compound & space group & method & volume per atom [Å^3/atom] \\
\hline
Mg$_2$Ta$_2$Os$_3$Pt & #132 & PBE & 15.8 \\
SrAl2P2 & P63/mmc & r2SCAN & 22.8 \\
KNiRhF$_6$ & #216 & r²SCAN+U & 14.0 \\
Li2CoGe3 & P63/mmc & r2SCAN & 15.0 \\
Li5Pt2H12 & R-3m & PBEsol & 8.9 \\
Ta$_2$NbS$_6$ & #162 & r²SCAN+rVV10 & 19.5 \\
KCuMoS$_4$ & #5 & r2SCAN & 25.1 \\
Li2Ni3Al7 & P-3m1 & PBE & 13.1 \\